First-principles data

DFT-HSE06 run on BMg2N3Zn (No. 194), neutral point defect V_B, relative to the pure elements, supercell of 42 atoms (remark: doubtful: it includes the strain energy of another functional's geometry) finished: formation energy = 5.83 eV
r2SCAN+D3(BJ)-ATM run on SeTe7TiZr3 (No. 156), neutral point defect Se_Te (site 7 of 7), relative to the pure elements, supercell of 36 atoms finished: formation energy = -0.44 eV
LAK run on Al2InN4Sc (No. 156), neutral point defect In_Sc (site 2 of 2), relative to the pure elements, supercell of 48 atoms (remark: doubtful: it includes the strain energy of another functional's geometry) finished: formation energy = 3.43 eV
DFT-PBEsol run on AgGa4Zn7 (No. 164), neutral point defect Ag_Zn (site 2 of 4), relative to the pure elements, supercell of 48 atoms finished: formation energy = -0.06 eV
DFT-HSE06 run on AuOScSe (No. 4), neutral point defect Se_Au (2-fold site), relative to the pure elements, supercell of 32 atoms (remark: doubtful: it includes the strain energy of another functional's geometry) finished: formation energy = 1.12 eV
SevenNet-0+D3(BJ) (machine-learned potential) run on Al6As3PSb2 (No. 156), neutral point defect V_Al (site 6 of 6), relative to the pure elements, supercell of 48 atoms finished: formation energy = 1.06 eV
SCAN+rVV10 run on ordered In0.875Al0.125As (No. 25), neutral point defect Al_In (site 2 of 5), relative to the pure elements, supercell of 32 atoms (remark: doubtful: it includes the strain energy of another functional's geometry) finished: formation energy = -0.41 eV
DFT-PBEsol run on B2Co2La (No. 139), neutral point defect V_La, relative to the pure elements, supercell of 25 atoms finished: formation energy = 3.99 eV
MACE-MPA-0 (machine-learned potential) run on As4Ni4Ti3 (No. 121), neutral point defect He_i, relative to the pure elements, supercell of 33 atoms finished: formation energy = 0.66 eV
DFT-HSE06 run on Ga9Sc2Ti (No. 123), neutral point defect Sc_i, relative to the pure elements, supercell of 24 atoms (remark: doubtful: it includes the strain energy of another functional's geometry) finished: formation energy = 3.15 eV
DFT (LDA) run on AuIn2Sn2Sb (R-3m), neutral Sn interstitial, 24-atom cell, from the pure elements (remark: doubtful: it includes the strain energy of another functional's geometry) finished: formation energy = 0.17 eV
DFT-r2SCAN run on Al5N6Sc (No. 157), neutral point defect O_i, relative to the pure elements, supercell of 36 atoms finished: formation energy = 0.88 eV
DFT-HSE06 run on Ag2ScZn (No. 99), neutral point defect V_Sc, relative to the pure elements, supercell of 32 atoms (remark: doubtful: it includes the strain energy of another functional's geometry) finished: formation energy = 1.75 eV
vdW-DF-C09 run on Hf3S2Se6Ta (No. 10), neutral point defect V_Hf (next to 4 S and 2 Se), relative to the pure elements, supercell of 36 atoms (remark: doubtful: it includes the strain energy of another functional's geometry) finished: formation energy = 5.92 eV
SevenNet-0 (machine-learned potential) run on FeNb14Pt (No. 123), neutral point defect V_Nb (site 2 of 5), relative to the pure elements, supercell of 32 atoms finished: formation energy = 2.54 eV
DFT-HSE06 run on Y2TaPd9 (P4/mmm), neutral Pd vacancy (site 4 of 4), 24-atom cell, from the pure elements (remark: doubtful: it includes the strain energy of another functional's geometry) finished: formation energy = 2.47 eV